butanal adsorbed on W(110), with half a layer of O in threefold hollows (2×1), coverage 0.88 per nm², intact by rev-vdW-DF2 => shortest interfacial O-W bond, adsorbate O to substrate W 2.07 Å